DFT results

According to rev-vdW-DF2 on r2SCAN+rVV10 geometries, one gold atom on an unsupported 1H-phase MoS2 monolayer with one sulfur vacancy on the upper side (remark: not checked against measurements) has a through-layer migration barrier for an atom landing on the upper face, relative to its landing site of 5.91 eV and an energy barrier for penetration through the sheet from below, measured from the landing site of 3.91 eV. At the HSE06 on r2SCAN geometries level, a Ga atom (neighbours O at 1.84, 1.86 and 1.90 Å; nearest metal Zn at 2.68 Å; 3.86 Å from the defect) with the most spin in its sphere at an O vacancy holding one H (charge 0; as H on metal; the missing O was bonded to 1 Ga and 3 Zn; nearest metals Ga at 1.8 Å, Zn at 2.0 Å, Zn at 2.0 Å, Zn at 2.6 Å and In at 3.3 Å) in amorphous In-Ga-Zn-O (In:Ga:Zn = 1:3:6) (remark: not checked against measurements; a learned potential made the glass; this method's Ga and In couplings were 30 to 70% too small in two measured radicals; the isotropic part lacks core polarization; this form is never the stable one in HSE06) shows an isotropic hyperfine coupling a_iso of gallium-69 of 2244 MHz, a smallest-magnitude principal component of the ⁶⁹Ga HFC tensor of 2167 MHz, a principal ⁶⁹Ga HFCC (middle in magnitude) of 2168 MHz and a principal ⁶⁹Ga HFCC (largest in magnitude) of 2396 MHz. According to rev-vdW-DF2, Ru(hfac)2(CO) adsorbed on Ru(0001) (hfac: hexafluoroacetylacetonate) has a shortest Ru_ads–Ru_surf distance of 2.74 Å, a minimum bond length from adsorbed-species oxygen to surface ruthenium of 2.09 Å, a minimum bond length from adsorbed-species carbon to surface ruthenium of 2.19 Å, a r(Ru–C) within the adsorbate of 1.86 Å, a maximum C-O bond length within the adsorbate of 1.42 Å and a maximum Ru-O bond length within the adsorbate of 2.10 Å. At the r2SCAN meta-GGA level, a Ga atom (bonded to 4 O; 2.41 Å from the defect) at interstitial H (charge -1; as H on metal; nearest metals Ga at 1.6 Å, Ga at 2.4 Å, Zn at 2.4 Å, Zn at 2.9 Å and In at 3.2 Å) in amorphous In-Ga-Zn-O (In:Ga:Zn = 5:1:6) (remark: not checked against measurements; a learned potential made the glass; usually not the lowest form at this charge; without the cell's charged background, about 0.2 eV higher per unit of positive charge; with the core hole its sign may differ) shows an initial-state Ga 1s core-level binding energy shift relative to the Ga average in the defect-free film of 0.03 eV and an initial-state Ga 1s core-level shift (CLS) from the same atom's binding energy in the pristine structure of 0.20 eV. At the r2SCAN on r2SCAN+rVV10 geometries level, a Pca2_1 Hf0.5Zr0.5O2 (111) slab in vacuum (5 cation layers) (polar axis c, Hf and Zr in alternate planes, 1×2 cell, with 1 × (OH⁻ added on the positive face and H⁺ added on the negative face) per 91 Å² cell) (remark: not checked against measurements; includes the effect of the field from its faces' net charge) shows a slab energy in excess of the bulk crystal and free H2O at 0 K, divided by the total area of both surfaces of 1.182 J/m2, an excess energy over the bulk monoclinic (P21/c) polymorph and free H2O molecules at 0 K of 389.5 meV per cation and an E_ads per charge pair put on the faces of the bare film by taking up H2O (negative if favourable) of -2.625 eV. At the RPBE//PBE0-D3(BJ) level, the gas-phase reaction EtCpH → cyclo[C(CHCH3)CHCHCHCH] + H2 (EtCpH: 1-ethylcyclopentadiene) (remark: not checked against measurements) shows an enthalpy change for the reaction at 298 K of 78.3 kJ mol⁻¹. According to ωB97M-V/SMD//B3LYP-D4 with 12 explicit outer waters, aqueous [VO3F]²⁻ (tetrahedral, singlet) has a total outer-water charge (IAO) of -0.54 e. According to rev-vdW-DF2, Mo in place of one Ti atom 2.2 Å below the TiN(100) surface (remark: this method missed its lab check on pure metals) has a ΔE_sub (Mo from Mo(s), Ti to Ti(s)) of 2.89 eV and an energy of segregation from the corresponding site 4.2 Å deep to this site (negative if favorable) of -0.26 eV. At the rev-vdW-DF2 with spin-orbit coupling level, a 5-layer stack of WS2 in AbA BaB CbC BcB CbC stacking (sites lettered from the bottom, anions in capitals) (remark: not checked against measurements) shows a Γ-point valence band edge referenced to the upper vacuum level of -5.336 eV, a fraction of the VBM probability density in layer 1 from the bottom of 10 %, a fraction of the VBM probability density in layer 2 from the bottom of 38 %, a fraction of the VBM probability density in layer 3 from the bottom of 34 %, a fraction of the VBM probability density in layer 4 from the bottom of 15 % and a fraction of the VBM probability density in layer 5 from the bottom of 3 %. According to r2SCAN meta-GGA, wurtzite AlN with Mg on 16.7% of the cation sites and Zr on 16.7% of the cation sites ((0001) film at 0% biaxial strain, one quasi-random Al32Mg8Zr8N48 cell) (remark: the same calculation in r2SCAN+rVV10 missed its lab check) has a piezoelectric coupling coefficient kt^2 of 16.5 %. According to r2SCAN on HSE06 geometries, an O vacancy (V_O) in B1 MgO (charge +1, spin 1/2, about Oh symmetry, nucleus: Mg with 6 O at 2.09 to 2.14 Å, 2.91 Å from the atom with the most spin, mean of 24 alike) has a ²⁵Mg nuclear quadrupole coupling constant of 1.09 MHz and a Voronoi spin population of the atom of 0.001 electrons. At the RPBE ΔSCF on r2SCAN+rVV10 geometries level, a C atom (bonded to 3 H and Hf) of intact adsorbed HfCp2Me2 on Mo(110)-(2×1) with 0.5 ML of O in threefold hollow sites (coverage 0.89 per nm²) (remark: not checked against measurements; at best metastable, as a reacted form is lower; the hole is probably overscreened in this small cell) shows a core-level C 1s binding-energy shift (relative to C bonded to 3 H and Hf in gaseous HfCp2Me2, after adding the adsorbate-free surface's work function) of 0.20 eV. According to r2SCAN meta-GGA, the (0001) I1 intrinsic stacking fault in Os (P63/mmc) (under 3% compressive strain along the plane's normal, counting the work against that constant stress) (remark: not checked against measurements) has a fault energy per unit area of 543 mJ/m². According to HSE06-D3(BJ)//r2SCAN+rVV10 with a CCSD(T) cluster correction, the reaction SiCl2(g) + H* → SiHCl2* (insertion in a surface bond) at a surface C atom on H-covered 4H-SiC(000-1) (0.98 nm² cell) (remark: not checked against measurements) has an activation barrier relative to the adsorbed state of 1.90 eV, a transition state energy with respect to the isolated reactants of 1.47 eV, a reverse barrier of 3.66 eV and an energetic span δE, max(Ej − Ei) with state j after state i of 1.90 eV. At the ωB97M-V/SMD//B3LYP-D4 level, the first transition state in the aqueous cleavage of the Si-N bond of Si(NH2)2F-NHSiH3 (a cluster model of silicon nitride) by acetic acid (3 further explicit waters, etchant at 1 mol/L, associative path; at this point: Si-O forms) shows a Si(central)–N(leaving) Wiberg index of 0.81, an IAO atomic charge at the Si centre of 1.85 e, an IAO-derived partial atomic charge on the N being displaced of -1.20 e and a WBI of the forming Si–O bond of 0.17. According to r2SCAN + Boltzmann transport, SiO2/Mo(110) interface with a thin melt-quenched SiO2 layer on bcc Mo (layer of 40 atoms per nm², mean of 2 samples, 112 Å² surface cell) (remark: this method missed its lab check; a learned potential made the layer) has a drift-momentum loss fraction 1 − p on electron scattering (specular = 0) of 0.717, a resistivity size-effect coefficient per surface, Δρ × t, thick-film limit, average over current directions of 7.55 μΩ cm nm, a thickness-normalized surface resistivity contribution, Δρ·t per surface, thick film, [001] current direction of 8.94 μΩ cm nm and a thickness-normalized surface resistivity contribution, Δρ·t per surface, thick film, [1-10] current direction of 6.16 μΩ cm nm.